Simulation summary

According to PBE+D3, the (11-20) surface of Mg2CdZnO4 (P3m1) (5.0 Å film) (remark: doubtful: it includes the strain energy of another functional's geometry) has a surface formation energy of 1.45 J/m2.
According to SevenNet-0 (machine-learned potential), orthorhombic perovskite calcium ruthenium trioxide(100) surface (d_slab = 5.5 Å) has a surface formation energy of 0.95 J/m2.